Computed values

According to r²SCAN, a (010)-oriented ThLi2Te3 surface (space group Fddd) has a γ_surf of 0.35 J/m^2.